At the GGA-PBEsol level, ScInN2 (P2/m) (remark: doubtful) shows a hole effective mass (harmonic mean over directions) of 0.610 m_e.